At the PBEsol level, monoclinic (P21/c) ZrO2 with Ti on 6.25% of the cation sites (clamped to the polar phase's (001) plane at -2% biaxial strain, in its own lowest orientation, one quasi-random Zr30Ti2O64 cell) (remark: not checked against measurements) shows a relative energy (polar Pca2_1 film = 0) of -47.2 meV per formula unit.
According to HSE06 on r²SCAN+rVV10 geometries, O-deficient t-HfO2 (P42/nmc) with 3.12% of O sites vacant and uncompensated (constrained to polar-phase (001) (ε_biaxial = 0%), own most stable orientation, Hf32O62 per cell) (remark: the same calculation in r2SCAN+rVV10 missed its lab check) has a relative energy (polar Pca2_1 film = 0) of 73.1 meV per formula unit.